Calculated properties

Compound & System & Method & Remark & Energy change from the stoichiometric interface (relative to H2 at 0 K, uncorrected) [eV per H added] \\
\hline
zero-bias junction of FE ZrO2(001) (Pca2_1) with Ti-terminated TiN(111) on both sides & 8 cation planes thick, rock-salt TiN strained to fit the film, abrupt single-domain model, polarization counted from cubic fluorite, with 1/2 H added for each outermost cation at its top interface, polarized toward the top interface & PBEsol on r2SCAN+rVV10 geometries & not checked against measurements; includes any change in the interface's reconstruction & -1.00 \\